{"formula": "ordered SrSe₀.₅S₀.₅", "sg": "P4/mmm", "xc": "r2SCAN", "calculated band gap [eV]": 2.76}
{"formula": "KRb3Sr4Bi3As", "sg": "I4mm", "xc": "PET-OMat-S (machine-learned potential)", "formation energy [eV per atom]": -0.68}
{"formula": "WCdInF₆", "sg": "P312", "xc": "LAK", "remark": "doubtful: it includes the strain energy of another functional's geometry", "formation energy [eV per atom]": -2.25}
{"formula": "K₂RuO₂F", "sg": "P-3m1", "xc": "PET-OMat-S (machine-learned potential)", "lowest optical phonon at the zone centre (negative if imaginary) [cm⁻¹]": 89.38}
{"formula": "AgZnGaSe3", "sg": "Cm", "xc": "LDA", "density of states within about 0.2 eV of the Fermi level [states/eV per atom]": 0.038}
{"formula": "BaLiSi", "sg": "P6₃/mmc", "xc": "PET-OMat-S (machine-learned potential)", "remark": "doubtful: it relaxed to a cell whose proportions differ from the given one's by over 8%", "elastic constant C44 [GPa]": 13.38, "Poisson's ratio (Hill average)": 0.324, "longitudinal speed of sound in a polycrystal [km/s]": 3.538, "transverse speed of sound in a polycrystal [km/s]": 1.804, "elastic Debye temperature [K]": 196.7}
{"formula": "LaTaNbIr2", "sg": "I-4m2", "xc": "r2SCAN", "calculated band gap [eV]": 0.00}
{"formula": "ScPtRhIn", "sg": "F-43m", "xc": "SCAN", "calculated band gap [eV]": 0.00}
{"formula": "AgGa3As2Se2", "sg": "P-4m2", "case": "-1.2% biaxial strain in the (110) plane", "xc": "PET-MAD-S 1.6+D3(BJ) (machine-learned potential)", "lowest optical phonon at the zone centre (negative if imaginary) [cm⁻¹]": 32.86}
{"formula": "LaPd₂Au₄", "sg": "I4/mmm", "case": "fixed SrPd₂Au₄ cell", "xc": "r2SCAN", "resistivity from phonons at 300 K (in the basal plane) [μΩ cm]": 11.12, "resistivity from phonons at 300 K (along c) [μΩ cm]": 32.84, "electron-phonon coupling constant λ": 0.239, "electrons' mean free path at 300 K [nm]": 13.29}
{"formula": "KSmSe₂", "sg": "R-3m", "xc": "r2SCAN", "calculated band gap [eV]": 0.00}
{"formula": "antiperovskite Sc₃AlC", "xc": "HSE06", "calculated band gap [eV]": 0.00}
{"formula": "Ba₄Tl₃InAs₄", "sg": "Cm", "xc": "MACE-MPA-0+D3(BJ) (machine-learned potential)", "formation energy [eV per atom]": -0.69}
{"formula": "Rb₂ZnSnTe₄", "sg": "I-42m", "xc": "PBEsol", "volume [Å³ per atom]": 33.9}
{"formula": "Sr₂CaInO", "sg": "P4/mmm", "xc": "LAK", "volume [Å³ per atom]": 27.4}
{"formula": "Y₃ScIr₄", "sg": "P4/mmm", "xc": "vdW-DF-cx", "density of states within about 0.2 eV of the Fermi level [states/eV per atom]": 0.329}